Computed values

Ti2TcGa in P4/mmm
functional: r²SCAN
Drude plasma energy ħΩ_p: 2.91 eV
root-mean-square Fermi velocity: 3.87 ×10⁵ m/s
resistivity–mean free path product (ρλ): 24.1 ×10⁻¹⁶ Ω m²
smallest intraband plasma frequency: 2.76 eV
maximum Drude plasma frequency: 3.20 eV
ρ × λ (best axis): 19.9 ×10⁻¹⁶ Ω m²

La₂Ga₂Al in P4/mbm
functional: r²SCAN
Drude plasma energy ħΩ_p: 2.89 eV
root-mean-square Fermi velocity: 3.29 ×10⁵ m/s
resistivity–mean free path product (ρλ): 20.9 ×10⁻¹⁶ Ω m²
smallest intraband plasma frequency: 2.81 eV
maximum Drude plasma frequency: 3.05 eV
ρ × λ (best axis): 18.7 ×10⁻¹⁶ Ω m²

FeIr₂Pt in I4̄m2
functional: r²SCAN
Drude plasma energy ħΩ_p: 4.12 eV
root-mean-square Fermi velocity: 3.82 ×10⁵ m/s
resistivity–mean free path product (ρλ): 13.0 ×10⁻¹⁶ Ω m²
smallest intraband plasma frequency: 4.01 eV
maximum Drude plasma frequency: 4.17 eV
ρ × λ (best axis): 11.8 ×10⁻¹⁶ Ω m²

InGe₆Te₈ in R3̄
functional: r2SCAN+rVV10
Drude plasma energy ħΩ_p: 1.31 eV
root-mean-square Fermi velocity: 1.96 ×10⁵ m/s
resistivity–mean free path product (ρλ): 59.9 ×10⁻¹⁶ Ω m²
smallest intraband plasma frequency: 1.23 eV
maximum Drude plasma frequency: 1.47 eV
ρ × λ (best axis): 50.8 ×10⁻¹⁶ Ω m²